Simulation summary

PBEsol predicts that PZT 50/50 (I4/m, no. 87) (+1% biaxial strain parallel to (110)) (remark: doubtful) has a hole effective mass (harmonic mean over directions) of 0.473 m₀.